Calculated properties

Formula & Space group & System & Functional & Remark & Result \\
\hline
bare WC(0001), ending in W & - & etch step HF(g) → F (on 1 W) + H (on 3 W) (HF breaking its H-F bond), 0.88 nm² cell & rev-vdW-DF2//r2SCAN+rVV10 & not checked against measurements & activation barrier (from the adsorbed state) 0.06 eV; transition-state energy (relative to the separated reactants) -0.30 eV; reverse barrier 1.59 eV \\
Au & Fm-3m & free-standing 0.44 nm thick (110) film, number of atomic layers: 3, T: 300 K, transport axis: [001] & DFT-r2SCAN & not checked against measurements & ballistic conductance per width 5.03 G₀/nm; ballistic conductance per cross-sectional area 0.890 ×10¹⁵ S/m²; ratio to the bulk's ballistic conductance per area 1.03; ratio to the bulk's conductivity (at the same constant relaxation time) 0.815 \\
Mo$_5$As$_4$ & I4/m & r²SCAN geometry & DFT-r2SCAN & - & mean Fermi velocity 4.35 ×10⁵ m/s \\
CaCu5-type SrCu$_5$ & P6/mmm & monocrystalline with (0001) top facet, current flow in the plane of that facet and normal to [11-20], zero surface specularity & r2SCAN + a Boltzmann size-effect model & not checked against measurements; its bulk resistivity comes from a calculation that missed its lab check & square-wire resistivity at 295 K (5 nm wide) 44.2 μΩ cm; square-wire resistivity at 295 K (10 nm wide) 28.9 μΩ cm; square-wire resistivity at 295 K (20 nm wide) 20.9 μΩ cm \\
amorphous Si2N2O with 1.7 NH2, 3.4 OH and 3.4 NH per nm² & - & HfCl4 adsorbed, 1.18 nm² cell & r2SCAN+rVV10 & includes a surface proton's move; one patch of a glass that a learned potential made; the slab has a lower form & shortest distance from the molecule's Hf to the surface's O 1.91 Å; shortest distance from the molecule's Cl to the surface's H 2.24 Å; elongation of the molecule's most stretched Hf-Cl bond on adsorption 8 %; net Bader charge of the adsorbed molecule -0.22 e \\
O at an interstitial site in amorphous In-Ga oxide (In:Ga = 3:1 at. ratio) & - & - & DFT-HSE06 & a learned potential made the glass; not checked against measurements, and a related check on crystals missed & standard deviation over sites of the transition level (0/-2) 0.15 eV; standard deviation over sites of the transition level above valence band (0/-2) 0.12 eV \\
rutile GeO$_2$ & P4$_2$/mnm & $\mathrm{N_{O}}$-$\mathrm{F_{O}}$ associate, q = 0 & DFT-r2SCAN & such values missed their lab check & initial-state Ge 2p binding-energy shift from the perfect crystal (mean over 2 atoms 1.5 Å from the defect's centre) -0.08 eV; initial-state O 1s binding-energy shift from the perfect crystal (mean over 4 atoms 2.4 Å from the defect's centre) -0.05 eV; initial-state Ge 2p binding-energy shift from the perfect crystal (one atom 3.1 Å from the defect's centre) -0.38 eV; initial-state Ge 2p binding-energy shift from the perfect crystal (one atom 3.2 Å from the defect's centre) 0.28 eV; initial-state O 1s binding-energy shift from the perfect crystal (mean over 4 atoms 3.6 Å from the defect's centre) 0.14 eV; initial-state O 1s binding-energy shift from the perfect crystal (mean over 4 atoms 3.7 Å from the defect's centre) -0.16 eV \\
Zr(NMe2)4 adsorbed on bare rutile TiO2(110) & - & coverage 0.87 per nm², reacted: split into ZrC6H18N3 (on O and Ti) and C2H6N (on Ti), 1 Zr-N bond opened & r2SCAN+rVV10 & not checked against measurements; depends on the slab's thickness; other products may be lower & reactive adsorption energy from the gas (negative if exothermic) -4.20 eV \\
the aqueous reaction H2O + Al(OH)2(OAlF(OH)(H2O))(H2O) → AlF(OH)2(H2O) + Al(OH)3(H2O) & - & undissociated molecules at 1 mol/L in pure water, no explicit solvent & ωB97M-V/SMD//B3LYP-D4 & checked against only a few measurements & Gibbs energy of reaction at 25 °C 36.9 kJ/mol; electronic energy of reaction 63.3 kJ/mol \\
BAs & F-43m & Si on As's site at the coherent twin boundary on (111), rotational twin, -1 charge state, energy zero at its bulk site on the lower-energy side of the polar interface & PBEsol on rescaled r2SCAN geometries (VASP) & not checked against measurements; uncertain by about 0.005 eV from the potential step across the fault & site energy (1.1 Å from the fault's middle towards the cation face, in hexagonal stacking) 0.007 eV; site energy (1.7 Å from the fault's middle towards the anion face, in cubic stacking) 0.023 eV; site energy (3.8 Å from the fault's middle towards the cation face, in cubic stacking) -0.008 eV \\
ZnMe2 adsorbed on bare Ir(111) & - & coverage 0.98 per nm², reacted: split into ZnCH3 (on Ir) and CH3 (on Ir), 1 Zn-C bond opened & r2SCAN+rVV10 & - & nonlocal dispersion term of the adsorption energy -0.45 eV \\
gas-phase reaction CoCp2 + HF → CoCpF + CpH & - & - & transition-state theory on PBE0-D3(BJ) & not checked against measurements; a ground state's spin is unsure; the products need a change of spin; the barrier from the reactants' complex may be much higher & log10 of the rate per molecule in s⁻¹ under 100 Pa of the co-reactant (200 °C) -5.3; log10 of the rate per molecule in s⁻¹ under 100 Pa of the co-reactant (300 °C) -3.8; log10 of the rate per molecule in s⁻¹ under 100 Pa of the co-reactant (400 °C) -2.7 \\
S substituting for Cu at the coincidence interface of Al-terminated θ-CuAl2(001) with two sheets of graphene & - & one solute atom per 1.08 nm², matched at 3:20 surface cells, rotated by 15°, graphene strained by 3.5% and -0.4% & RPBE+D4 & the same calculation in r2SCAN missed its lab check; an idealized interface, with no sites tried inside the graphene & Rice-Wang change in the work of separation per solute atom (negative if embrittling) (solute on the CuAl2 fracture surface) -0.26 eV \\
gas-phase dissociative electron attachment e⁻ + W(vinyl)F5 → W(vinyl)F4 + F⁻ & - & - & r2SCAN-D4//ωB97X-D3(BJ) & not checked against measurements & thermochemical threshold energy at 0 K 1.24 eV \\
clean, distorted cubic TaN(100) surface & - & C atom (bonded to O and 2 C) of intact adsorbed hexafluoroacetylacetone (enol), coverage 0.65 × 10¹⁴ cm⁻² & RPBE ΔSCF on r2SCAN+rVV10 geometries & its lab check passed, but had no case like this; the thin slab distorts; the surface is metastable, as it has a lower form; the slab is probably too thin, so it may be 0.4 eV off & core-level C 1s binding energy (from the Fermi level, calibrated to one measured line) 286.37 eV \\
amorphous Ga-Zn-O with Ga:Zn = 1:2 & - & Ga atom (bonded to 4 O; 3.45 Å from the defect) at interstitial H (charge -1; as H on metal; nearest metals Ga at 1.5 Å, Zn at 2.2 Å, Zn at 2.3 Å, Zn at 2.9 Å and Zn at 3.4 Å) & HSE06 on r2SCAN geometries & such values missed their lab check; a learned potential made the glass; usually not the lowest form at this charge & quadrupole coupling C_Q of ⁷¹Ga 24.6 MHz \\
hexagonal BN & - & point defect $\mathrm{Ni_{B}}$, Δμ$_i$ = 0 for all elements, relative to the elemental phases & DFT-HSE06 & a hybrid suits this metal reservoir poorly; not checked against measurements & formation energy with Fermi level in mid gap 6.33 eV; most stable charge with Fermi level in mid gap -1 e; formation energy with Fermi level at valence band top (charge +1) 6.03 eV; formation energy with Fermi level at valence band top (charge 0) 6.60 eV; formation energy with Fermi level at valence band top (charge -1) 9.09 eV; formation energy with Fermi level at valence band top (charge -2) 14.55 eV \\
gas-phase dissociative electron attachment e⁻ + RuMe(CO)2 → Ru(CO)2⁻ + CH3 & - & - & B2GP-PLYP-D3(BJ)//ωB97X-D3(BJ) & not checked against measurements & thermochemical threshold energy at 0 K 0.59 eV \\
amorphous Ga-Zn-O with Ga:Zn = 1:1 & - & O atom (bonded to 1 Ga and 3 Zn; 3.34 Å from the defect) at interstitial H (charge -1; as H on metal; nearest metals Zn at 1.7 Å, Zn at 1.9 Å, Ga at 2.4 Å, Ga at 3.2 Å and Zn at 3.3 Å) & DFT-r2SCAN & such values missed their lab check; a learned potential made the glass; usually not the lowest form at this charge & quadrupole coupling C_Q of ¹⁷O 4.06 MHz; field-gradient asymmetry η 0.63 \\
Nb$_5$Sb$_4$ & I4/m & r²SCAN geometry & LAK + Boltzmann transport with a constant mean free path & not checked against measurements & transverse orbital magnetoresistance Δρ/ρ (averaged over three axes, with field times mean free path at 100 T nm) 3.7 %; transverse orbital magnetoresistance Δρ/ρ (averaged over three axes, with field times mean free path at 1000 T nm) 91 %; longitudinal orbital magnetoresistance Δρ/ρ (averaged over three axes, with field times mean free path at 100 T nm) 3.0 %; longitudinal orbital magnetoresistance Δρ/ρ (averaged over three axes, with field times mean free path at 1000 T nm) 56 % \\
pristine Mo(110) & - & Cl atom (bonded to 3 Mo of the surface) of reacted HCl (split into Cl (on Mo) and H (on Mo)), coverage 0.89 × 10¹⁴ cm⁻² & r2SCAN ΔSCF on r2SCAN+rVV10 geometries & not checked against measurements; other products may be lower & core-level Cl 2p3/2 binding-energy shift (relative to Cl bonded to H in gaseous HCl, after adding the adsorbate-free surface's work function) -3.38 eV; initial-state part of the Cl 2p3/2 shift (relative to Cl bonded to H in gaseous HCl, after adding the adsorbate-free surface's work function) 0.97 eV; final-state (screening) part of the Cl 2p3/2 shift (relative to Cl bonded to H in gaseous HCl, after adding the adsorbate-free surface's work function) -4.35 eV \\
interstitial O$_2$ molecule in amorphous In-Ga-Zn oxide (In:Ga:Zn = 10:1:1) & - & - & DD-PBE0 & a learned potential made the glass; not checked against measurements, and a related check on crystals missed & standard deviation over sites beside voids of the effective correlation energy U 0.43 eV \\
RhI3 adsorbed on Rh(111) & - & - & rev-vdW-DF2 & this method missed its lab check & adsorption energy (negative if bound) -6.63 eV; formation energy (against Rh(s), HI(g) and H2(g)) -5.54 eV \\
Mo(NMe2)4 adsorbed on bare W(110) & - & 0.88 intact molecules per nm² & r2SCAN+rVV10 & partly dissociated, with a bond stretched by over 18%; at best metastable, as a reacted form is lower in r2SCAN+rVV10 & shortest bond from adsorbate Mo to surface W 2.62 Å; shortest bond from adsorbate N to surface W 2.16 Å; largest change in Mo-N bond length on adsorption 0.427 Å; largest change in C-N bond length on adsorption 0.028 Å; largest change in C-H bond length on adsorption 0.021 Å \\
amorphous HfO$_2$ with 6.7 OH groups/nm² & - & intact adsorbed XeF2, coverage 0.84 × 10¹⁴ cm⁻² & r2SCAN on r2SCAN+rVV10 geometries & one small patch, and a learned potential made the glass; at best metastable, as a reacted form is lower & shift of the vacuum level by the adsorbate (relative to the adsorbate-free surface) -0.19 eV \\
[MnF$_2$(H$_2$O)$_4$]⁺ + F⁻ ⇌ [MnF$_3$(H$_2$O)$_3$] + H$_2$O in water & - & - & LC-ωPBE-D3(BJ)/SMD//B3LYP-D4 with no outer waters & the same calculation in ωB97M-V/SMD missed its lab check; the method's mean absolute error on like measurements is 8.8 log units & log10 of the binding constant at 25 °C 17.5 \\
Ti substitutionals on Si sites at the (113) TB in C54 TiSi$_2$ & - & 1.4 nm⁻² solute, setting a < b < c & DFT-r2SCAN & - & shortest Ti-Si distance 2.62 Å; shortest Ti-Ti distance 2.82 Å; Bader charge of the Ti solute 1.16 e; expansion normal to the boundary, relative to the clean one 0.06 Å \\
gas-phase ion-pair formation e⁻ + Ga(MeCp)Me2 → GaMe2⁺ + MeCp⁻ + e⁻ & - & - & r2SCAN-D4//ωB97X-D3(BJ) & not checked against measurements & thermochemical threshold energy at 0 K 7.25 eV \\
m-ZrO$_2$ (space group P21/c) with substitutional Ga at 3.12% and Sc at 3.12% of cation sites plus charge-compensating vacancies at 1.56% of O sites & - & stress-free, Zr$_{30}$GaScO$_{63}$ SQS supercell, one configuration & r2SCAN+rVV10 & - & effective coordination number of Ga 5.1; mean bond length of Ga 1.984 Å; effective coordination number of Zr 6.7; mean bond length of Zr 2.138 Å; effective coordination number of Sc 6.5; mean bond length of Sc 2.156 Å \\
aqueous cleavage of the Si-O bond of Si(CH3)2(OSi(CH3)3)-OSi(CH3)3 by acid hydrolysis with H3O⁺ & - & direct mechanism with no adduct intermediate, 3 additional explicit waters, etchant concentration 1 mol/L & LC-ωPBE-D3(BJ)/SMD//B3LYP-D4 & this method missed its lab check; the change with temperature is unreliable; the vibrations don't confirm a saddle; probably too high, as the hydronium must stay beside the bond & log10 of the Eyring rate per bond in s⁻¹ (80 °C, 1 mol/L of etchant) -2.2; log10 of the Eyring rate per bond in s⁻¹ (160 °C, 1 mol/L of etchant) -1.2 \\
Sc,Nb-codoped polar orthorhombic HfO$_2$ (Pca2₁) with 6.25% Sc and 6.25% Nb on the cation sites & - & cell relaxed to zero stress, single Hf$_{28}$Sc$_2$Nb$_2$O$_{64}$ SQS, all units switched together through Pbcm, oxygen penetrating the cation planes & r2SCAN+rVV10 & - & mean travel of the anions relative to the cations 0.688 Å; effective charge of an anion over its travel -2.03 e \\
near-interface O vacancy with N incorporated in an amorphous Al$_2$O$_3$/bixbyite In$_2$O$_3$(001) stack & - & z = 0.1 Å into amorphous Al$_2$O$_3$, with z = 0 at interface 1 & TASK & one site in one model; a metastable level in HSE06; includes a wider rearrangement of the stack; the same calculation in HSE06 missed its lab check & transition level above valence band of bixbyite In2O3 (+2/+1) 2.13 eV; transition level above valence band of bixbyite In2O3 (+1/0) 0.99 eV \\